DFT results

BaCaCuAl (R3m, rhombohedral), neutral Ca-on-Ba antisite defect (CaBa), supercell of 28 atoms | rev-vdW-DF2 | electronic density of states near the Fermi level (within about 0.4 eV) 0.909 states/eV per atom
NiAgAl2 (P4/mmm) | PBEsol+SOC | electronic density of states near the Fermi level (within about 0.4 eV) 0.274 states/eV per atom
Ba$_2$Ti$_2$Fe$_2$As$_4$O (Fmmm, orthorhombic), P-for-As substitution (PAs) (next to 4 Ti), substitution level 1/12 | DFT (r2SCAN) | electronic density of states near the Fermi level (within about 0.4 eV) 0.614 states/eV per atom
RhPt$_2$Bi$_4$ (C2/m, monoclinic), neutral Rh-on-Bi antisite defect (RhBi) (5-fold site), supercell of 28 atoms | r2SCAN+SOC | electronic density of states near the Fermi level (within about 0.4 eV) 0.596 states/eV per atom
Ag2RhCl6 (R-3, #148) | rVV10 | electronic density of states near the Fermi level (within about 0.4 eV) 0.902 states/eV per atom
Heusler HfCu2Al (Fm-3m), Ag substituting for Cu, 1 in 16 | DFT (r2SCAN) | electronic density of states near the Fermi level (within about 0.4 eV) 0.282 states/eV per atom
Ti$_3$TaPt$_2$Al$_6$ (Imm2, orthorhombic), neutral Ti monovacancy (VTi) (next to 10 Al and 2 Ti), supercell of 24 atoms | DFT-PBEsol (remark: doubtful: the average over energy may be far from the value at the Fermi level itself, and can even change the other way) | electronic density of states near the Fermi level (within about 0.4 eV) 0.689 states/eV per atom
CuO (P42/mmc), Nb substituting for Cu, 1 in 16 | DFT-PBEsol | electronic density of states near the Fermi level (within about 0.4 eV) 0.598 states/eV per atom
Ti$_2$WCuAl$_8$ (Amm2, orthorhombic) | r2SCAN+SOC | electronic density of states near the Fermi level (within about 0.4 eV) 0.401 states/eV per atom
Ti$_8$Al$_3$ (C2/m, monoclinic), Ga-for-Al substitution (GaAl) (next to 12 Ti), substitution level 1/9 | DFT (r2SCAN) | electronic density of states near the Fermi level (within about 0.4 eV) 0.978 states/eV per atom
Ce$_5$Si$_3$ (I4/mcm, tetragonal) | hybrid DFT (HSE06) | electronic density of states near the Fermi level (within about 0.4 eV) 0.826 states/eV per atom | spin polarization near the Fermi level 33.59 % | maximum site-projected spin moment 0.988 Bohr magnetons
Nb2WVS8 (Pmm2, #25) | DFT (LDA) | electronic density of states near the Fermi level (within about 0.4 eV) 0.623 states/eV per atom